DFT results

Crystal  System  Functional  Remark  Result
CH3C(CH3)NCH/CoSi2(111) (Si-terminated)  -  RPBE//rev-vdW-DF2  the same calculation in rev-vdW-DF2 missed its lab check  formation energy (gas-phase references: CH4, NH3, H2) 4.98 eV
atomic O on O-precovered Rh(111) (9.9 O/nm²)  1.01 nm² surface supercell  RPBE//rev-vdW-DF2  the same calculation in rev-vdW-DF2 missed its lab check on clean surfaces  formation energy (reference species: H2O(g), H2(g)) 2.10 eV; change in adsorption energy relative to the clean surface (positive = weaker binding) 1.49 eV
CHCHCHCHCH/TaSi2(10-12) (Si-terminated)  -  RPBE//rev-vdW-DF2  the same calculation in rev-vdW-DF2 missed its lab check  formation energy (reference species: CH4(g), H2(g)) 6.77 eV
CH3CH2C(O)CCCHCHCH adsorbed on Mo(321)  -  rev-vdW-DF2  this method missed its lab check  formation energy (gas-phase references: CH4, H2O, H2) 4.79 eV
Cl_O in amorphous In-Ga-Zn-O (In:Ga:Zn = 1:4:1)  O site originally coordinated by Ga (1.91 Å), Zn (1.92 Å) and In (2.44 Å), EF at the CBM, referenced to ½Cl2 and ½O2  r2SCAN  a learned potential made the glass; not checked against measurements; one site in one model  E^f (q = +1) 1.09 eV
Ta(NH2) on N-terminated ε-TaN(10-11)  -  r²SCAN+rVV10//rev-vdW-DF2  the same calculation in rev-vdW-DF2 missed its lab check  formation energy w.r.t. Ta(s) + NH3(g) + H2(g) -0.56 eV
SiBr/NbSi2(10-12) (Si-terminated)  -  RPBE//rev-vdW-DF2  the same calculation in rev-vdW-DF2 missed its lab check  formation energy (gas-phase references: SiH4, HBr, H2) -1.21 eV
CH3NHC on Co(0001)  -  optB88-vdW//rev-vdW-DF2  the same calculation in rev-vdW-DF2 missed its lab check  formation energy (gas-phase references: CH4, NH3, H2) 1.71 eV
F_O in amorphous In-Ga-Zn-O (In:Ga:Zn = 1:1:4)  original O coordination: 1 Ga at 1.84 Å, 2 Zn at 1.99 and 2.25 Å, 1 In at 2.18 Å, electron chemical potential at the CBM, referred to half a molecule each of F2 and O2  r2SCAN  a learned potential made the glass; not checked against measurements; one site in one model  E^f (q = +1) -0.75 eV
BCl on W(110)  -  optB88-vdW//rev-vdW-DF2  the same calculation in rev-vdW-DF2 missed its lab check  formation energy (gas-phase references: BH3, HCl, H2) -2.52 eV
atomic H on H-precovered Ru(0001) (7.9 H/nm²)  1.02 nm² surface supercell  RPBE//rev-vdW-DF2  the same calculation in rev-vdW-DF2 missed its lab check on clean surfaces  reaction energy of formation from gaseous H2 -0.45 eV; change in adsorption energy relative to the clean surface (positive = weaker binding) 0.02 eV
H/MoSi2(112) (tetragonal, Si termination, F precoverage 14.5 nm⁻²)  1.24 nm² surface supercell  r²SCAN+rVV10//rev-vdW-DF2  the same calculation in rev-vdW-DF2 missed its lab check on clean surfaces; the surface itself rearranges; the layer has a lower arrangement that the search missed; may include a further rebuilding of the surface  reaction energy of formation from gaseous H2 -0.36 eV; change in adsorption energy relative to the clean surface (positive = weaker binding) 0.27 eV
O interstitial in 4:1:1 (In:Ga:Zn) amorphous In-Ga-Zn oxide  at a site where it rests at charge 0 as a peroxide ion, with O bonded to In at 2.12 Å, Ga at 2.18 Å, and O bonded to Zn at 1.97 Å, In at 2.12 Å, Fermi level at the conduction band minimum, against ½O2  DD-PBE0  a learned potential made the glass; not checked against measurements, and a related check on crystals missed; one site in one model; includes a lasting rearrangement of the glass  E^f (q = 0) 0.99 eV; E^f (q = -2) -1.88 eV
substitutional F on the O site in amorphous In-Ga-O (In:Ga = 1:5)  mean over 7 sites with 2 Ga around the defect's anion, Fermi level at the conduction band minimum, against ½F2 and ½O2  HSE06  a learned potential made the glass; not checked against measurements  E^f (q = +1) -0.26 eV
O interstitial in 5:1:6 (In:Ga:Zn) amorphous In-Ga-Zn oxide  at a site where it rests at charge 0 as a peroxide ion, with O bonded to Zn at 1.97 Å, Zn at 1.99 Å, and O bonded to In at 2.15 Å, In at 2.24 Å, Fermi level at the conduction band minimum, against ½O2  HSE06 (relaxed in HSE06)  a learned potential made the glass; not checked against measurements, and a related check on crystals missed; one site in one model  E^f (q = 0) 0.87 eV; E^f (q = -1) 0.87 eV; E^f (q = -2) -0.04 eV
N_O in amorphous In-Ga-Zn-O (In:Ga:Zn = 3:1:1)  O site originally coordinated by Ga (2.00 Å) and three In (2.19, 2.32, 2.34 Å), EF at the CBM, referenced to ½N2 and ½O2  DD-PBE0  a learned potential made the glass; not checked against measurements, and a related check on crystals missed; one site in one model  E^f (q = +1) 6.06 eV; E^f (q = -1) 3.82 eV